Compound & Space group & System & Method & Remark & Result \\
\hline
NH₃-promoted hydrolytic cleavage of the Si–O bond of Si(NH₂)₃-OSiH₃ (a cluster representing silicon oxynitride) in water & - & microsolvated by 3 extra waters, 1 mol/L etchant, associative route & PBE0-D3(BJ)/SMD//B3LYP-D4 & this method missed its lab check & complexation free energy at 25 °C (reactant complex minus separated reactants) 10.5 kJ/mol; Gibbs energy of activation for TS1 measured from the separated reactants (Si-O formation and H transfer, 25 °C) 39.9 kJ/mol; Gibbs free energy of the first intermediate (adduct) relative to the separated reactants at 25 °C 41.0 kJ/mol; free energy of intermediate 2 (an adduct) with respect to the isolated reactants at 25 °C -9.3 kJ/mol; G_rel of the 3rd TS (Si-O bond-breaking step, T = 25 °C, zero at isolated reactants) 58.2 kJ/mol; relative free energy of the product complex (PC) at 25 °C, with the sum of the isolated reactants set to zero -19.7 kJ/mol \\
HZO (HfZrO₄) & Pc, no. 7 & complex of lanthanum substituting for hafnium and titanium substituting for hafnium, polar orthorhombic phase, Hf and Zr in alternate (001) planes, charge 0, spin 1/2, about C1 symmetry, nucleus: O with 1 Hf at 2.13 Å, 1 Ti at 2.16 Å, 1 O at 2.23 Å and 1 Zr at 2.26 Å, with the most spin & DD-PBE0 on HSE06 geometries & a lower, rearranged state exists & ¹⁷O hyperfine coupling (A_xx + A_yy + A_zz)/3 -57.4 MHz; uniaxial hyperfine constant b of the oxygen-17 nucleus (A∥ = a + 2b) -95.3 MHz; ¹⁷O quadrupolar coupling constant C_Q -9.20 MHz; atomic spin population (Voronoi partitioning) 0.606 electrons \\
amorphous In-Zn oxide (In:Zn = 2:1) & - & Zn atom (bonded to 4 O; 3.94 Å from the defect) at an O vacancy holding one H (charge +1; as H on metal; the missing O was bonded to 3 In and 1 Zn; nearest metals In at 2.3 Å, In at 2.4 Å, In at 2.4 Å, Zn at 2.7 Å and In at 2.9 Å) & HSE06 on r2SCAN geometries & such values missed their lab check; a learned potential made the glass; the structure isn't a minimum in HSE06; includes a lasting rearrangement of the glass & zinc-67 quadrupolar coupling C_Q 45.4 MHz \\
Hf(NH)Cl₂ on the Hf/N-terminated (100) surface of HfN & - & - & r2SCAN+rVV10//rev-vdW-DF2 & the same calculation in rev-vdW-DF2 missed its lab check & ΔE_f [Hf(s), HCl(g), NH₃(g), H₂(g) reference] -6.51 eV \\
α-quartz SiO2 & P3221 & Ga on Si's site next to Mg on Si's site, charge 0, spin 1/2, about C1 symmetry, nucleus: Si with 4 O at 1.56 to 1.66 Å, 4.26 Å from the atom with the most spin & HSE & the isotropic part lacks core polarization & isotropic part of the ²⁹Si hyperfine tensor -0.71 MHz; ²⁹Si dipolar hyperfine coupling T (A∥ = a_iso + 2T) -0.26 MHz \\
the intermediate in the aqueous cleavage of the In-O bond of In(OH)2(H2O)-OGa(OH)2(H2O) (a cluster model of an oxide of In, Ga, Zn or Sn, such as IGZO or ITO) by H3PO4 & - & 3 further explicit waters, etchant at 1 mol/L, a path on which the metal first binds the new group; at this point: with the bond whole and a new group other than water on the metal & ωB97M-V/SMD//B3LYP-D4 & - & Wiberg bond order between the central In and the leaving O 0.32; IAO partial charge of the central In 1.59 e; IAO partial charge of the leaving oxygen atom -0.85 e \\
amorphous indium gallium zinc oxide with an atomic ratio of In:Ga:Zn = 2:3:1 & - & O atom (neighbours Ga at 1.87 Å (which has 4 O), Ga at 1.94 Å (5 O), In at 2.29 Å (6 O)), no defects, quench #5, broadening = 1 eV, energy calibrated to expt. ZnO peak & r2SCAN with half a core hole & such values missed their lab check; a learned potential made the glass & leading-edge position of the O K-edge XAS at σ_abs = 0.25 Mb 532.06 eV; normalized first moment of the O K-edge XAS spectrum over 528–548 eV 538.68 eV; energy position of peak 1 of 4 in the O K-edge X-ray absorption near-edge structure 534.0 eV; O K-edge photoabsorption peak location (no. 2 of 4) 536.8 eV; photon energy at the 3rd of 4 O K-edge absorption maxima 539.9 eV; O K-edge XANES peak energy (peak 4 of 4) 543.9 eV \\
elementary step CH₃CH₂OH* → CH₃CHOH* + H* on Cl-covered Ir(111) with 7.8 preadsorbed Cl atoms per nm² & - & surface cell area 1.03 nm² & harmonic transition-state theory on RPBE//rev-vdW-DF2 & the layer rearranges into a higher form than its reference, and a lower one may exist; the search may have missed a lower arrangement of the layer; the barrier may be too low, as DFT didn't follow the whole path; the reactant is unbound in this method, so this means little & log10 k_fwd (s⁻¹) at 200 °C -0.4; log10 k_fwd (s⁻¹) at 300 °C 1.7; log10 k_fwd (s⁻¹) at 400 °C 3.3 \\
gas-phase formation of Ti(C₂H₅)₂F₂ and Zn(C₂H₅)F from Ti(C₂H₅)F₃ and Zn(C₂H₅)₂ via ligand exchange & - & - & r2SCAN-D4//ωB97X-D3(BJ) & not checked against measurements & heat of reaction ΔH at 298 K 94.3 kJ/mol \\
amorphous indium gallium zinc oxide with an atomic ratio of In:Ga:Zn = 1:3:2 & - & Zn atom (bonded to 5 O; 3.56 Å from the defect) at an O vacancy (charge 0; the missing O was bonded to 1 In, 2 Ga and 1 Zn; nearest metals In at 1.6 Å, Ga at 2.0 Å, Zn at 2.1 Å, Ga at 2.2 Å and Zn at 3.6 Å) & r²SCAN & such values missed their lab check; a learned potential made the glass & zinc-67 quadrupolar coupling C_Q -17.8 MHz; electric-field-gradient (EFG) asymmetry η 0.70 \\
monoclinic hafnia & - & complex of lutetium substituting for hafnium and silicon substituting for hafnium, charge 0, spin 1/2, about C1 symmetry, nucleus: Hf with 7 O at 2.02 to 2.32 Å, 2.11 Å from the atom with the most spin & r2SCAN on HSE06 geometries & a lower, rearranged state exists; the isotropic part lacks core polarization & isotropic component of the ¹⁷⁷Hf hyperfine tensor -11.1 MHz; ¹⁷⁷Hf anisotropic hyperfine parameter b (A∥ = a + 2b) 0.64 MHz \\
amorphous indium-zinc oxide (1:2 In:Zn) & - & Zn atom (bonded to 5 O at 2.00 to 2.23 Å), quenched structure 4, no defects & LAK on r2SCAN geometries & such values missed their lab check; a learned potential made the glass & zinc-67 quadrupolar coupling C_Q 11.5 MHz \\
an extra Rh atom in amorphous HfAl2O5 & - & charge 0, mean over cells & r²SCAN & a learned potential made the glass & Bader charge on the rhodium (Rh) atom before migration 0.03 e; M_tot at the migration IS 1 μB; Rh nearest-neighbor distance before migration 2.02 Å; strain energy of the amorphous host at the initial state of the hop 1.24 eV \\
SiH₂Cl adsorbate on Co/Si-terminated CoSi(100) with a preadsorbed iPr-amd density of 1.3 nm⁻² & - & 1.56 nm² cell, iPr-amd: N,N'-diisopropylacetamidinate & optB88-vdW//rev-vdW-DF2 & the same calculation in rev-vdW-DF2 missed its lab check on clean surfaces & ΔE_form with SiH₄, HCl and H₂ gases as the energy reference -2.35 eV \\
unsaturated Ga bond with As_2O back-bonds near the interface of Al₂O₃ on cation-terminated In₀.₅Ga₀.₅As(001) & - & 0.5 Å into the In0.5Ga0.5As from interface 1, the upper cation-terminated (001) face of In0.5Ga0.5As against Al2O3, total charge 0, reaction: among the atoms of Ga• + HCl, a step that breaks As-In, In-O, O-Al and Cl-H and forms In-O, In-Cl, Ga-H and Al-O & RPBE & one path at one site in one model; a more direct path may be much lower; an end point may not be fully relaxed; not checked against measurements & E_TS − E_FS 0.10 eV \\
bond-breaking step RuOF₄* → RuF₄* + oxygen adatom on ruthenium (0001) with a preadsorbed NH density of 7.9 nm⁻² & - & surface cell area 1.02 nm² & harmonic transition-state theory on r2SCAN+rVV10//rev-vdW-DF2 & the same calculation in rev-vdW-DF2 missed its lab check on clean surfaces' barriers; the layer rearranges into a higher form than its reference, and a lower one may exist; may be too fast, as any rise to the separated fragments isn't counted & log10 k_fwd (s⁻¹) at 200 °C 6.6; log10 k_fwd (s⁻¹) at 300 °C 7.8; log10 k_fwd (s⁻¹) at 400 °C 8.7; log10(s_r) at 300 °C, with s_r the reactive sticking coefficient without blocking by the layer 0.0 \\
hexagonal La2O3 & P-3m1 & Al on La's site next to Sr on La's site, charge -1, C1 but nearly Cs symmetry, local vibrational mode: the 4th highest of 4 & r²SCAN & its lab check passed, but had no case like this & harmonic vibrational frequency 616 cm^-1 \\
amorphous Ga-Zn oxide (Ga:Zn = 1:5) & - & Zn atom (neighbours O at 1.89, 1.94 and 1.98 Å; nearest metal Zn at 2.65 Å; 1.91 Å from the defect) at an O vacancy holding one H (charge 0; as H on metal; the missing O was bonded to 4 Zn; nearest metals Zn at 1.9 Å, Zn at 2.0 Å, Zn at 2.1 Å, Zn at 2.4 Å and Zn at 3.6 Å) & r²SCAN & a learned potential made the glass; this form is never the stable one in HSE06 & site-projected s spin magnetisation (PAW sphere) 0.038 electrons; p-projected spin density integrated over the atomic PAW sphere 0.048 electrons; d-projected spin population within the atomic PAW sphere 0.015 electrons \\
boron phosphide (BP) & F4̄3m, no. 216 & under uniaxial tension along [111], all other stress components relaxed & HSE06 on r2SCAN geometries & the same calculation in r2SCAN missed its lab check & theoretical tensile strength (estimated at the strain of the r2SCAN stress peak) 39.5 GPa \\
(2×1)-O phase on Mo(110), with half a monolayer of O in threefold hollow sites & - & one impact of a neutral 25 eV Ar atom, perpendicular impact 0.1 Å from the topmost atom (O), trajectory 0.10 Å from O at +1.1 Å relative to the top and 1.65 Å from Mo at the top, substrate T = 0 K, depth referenced to the highest host atom, negative values above it & r2SCAN molecular dynamics & one trajectory, not a mean & potential energy change ΔV at 376.6 fs along the trajectory 11.67 eV \\
tantalum disilicide (TaSi₂) & P6₂22, no. 180 & rhodium in an interstitial position & r²SCAN & not checked against measurements & Rh defect formation energy (reference: elemental bulk Rh) 2.23 eV \\
interstitial O atom close to the interface between SiO₂ and 4H-SiC(112̄0) & - & 0.8 Å deep in the amorphous SiO₂ measured from interface #1, number of Si bonds 2 for charge +1 e and 2 for charge -2 e & HSE & one site in one model; the defect moves or rebonds away from this site; a charge may be bound only by the small cell; this method missed its lab check & (+1/0) charge transition level above the VBM of 4H-SiC 0.15 eV; ε(+1/0) relative to the conduction band minimum of 4H-SiC, measured downward 2.98 eV; (+1/0) charge transition level above the a-SiO₂ VBM 2.46 eV; E_c − E(+1/0), amorphous SiO₂ 5.01 eV \\
Pt(111) (clean surface) & - & surface Pt atom (bonded to 9 Pt, and to O of the adsorbate; 0.1 Å above the adsorbate-free surface's top heavy atom; one of 3 alike) beside adsorbed atomic O, adsorbed at an areal density of 0.94/nm² & r2SCAN+rVV10 & - & minimum Pt–Pt bond length 2.71 Å; Pt-Pt bond length (max) 2.97 Å; Pt–O bond length to the adsorbate 2.03 Å \\
the reaction CH2CCHC* → CH2CCC* + H* on Co/Si-terminated CoSi2(110) & - & - & r2SCAN+rVV10//rev-vdW-DF2 & the same calculation in rev-vdW-DF2 missed its lab check & activation energy (E_a) relative to the adsorbed reactant state 0.99 eV \\